Calculated properties

G0W0 with spin-orbit coupling gives SrAg₂F₈ [I422, #97] a calculated E_gap of 5.46 eV.

r2SCAN+rVV10 with HSE06 band edges predicts that MgO(100) grown on ThOTe(001) has a barrier height for holes going from MgO to ThOTe of -0.701 eV and a barrier height for electrons going from ThOTe to MgO of 5.45 eV.

r2SCAN+rVV10 predicts that cubic ZnS(100) grown on SnO(001) has a work of separation W_sep of 0.556 J/m^2, a shortest distance across the interface of 2.87 Å and an interfacial dipole shift of 1.03 eV.

r2SCAN+rVV10 with HSE06 band edges predicts that KF(100) grown on Si(100) has a barrier height for holes going from KF to Si of -6.45 eV and a barrier height for electrons going from Si to KF of 0.839 eV.

r2SCAN+rVV10 with HSE06 band edges predicts that RbCl(100) grown on SrGd₂O₄(001) (remark: 4f levels left out) has a barrier height for holes going from RbCl to SrGd₂O₄ of -1.66 eV and a barrier height for electrons going from SrGd₂O₄ to RbCl of -0.455 eV.

r2SCAN+rVV10 with HSE06 band edges gives a film of Cr(111) on MgO₂H₂(0001) (remark: this method failed a lab check: a barrier's change between two metals on one substrate) a Schottky barrier Φn of 1.74 eV and a Schottky barrier Φp of 4.81 eV.

r2SCAN+rVV10 with HSE06 band edges predicts that CdSnAs₂(101) grown on CaSO₄(100) has a barrier height for holes going from CdSnAs₂ to CaSO₄ of 3.82 eV and a barrier height for electrons going from CaSO₄ to CdSnAs₂ of -4.10 eV.

r2SCAN+rVV10 with HSE06 band edges predicts that Fm-3m Au(111) on P2/c NiWO4(010) (remark: this method failed a lab check: a barrier's change between two metals on one substrate) has a Schottky barrier Φn of 1.44 eV and a Schottky barrier Φp of 2.44 eV.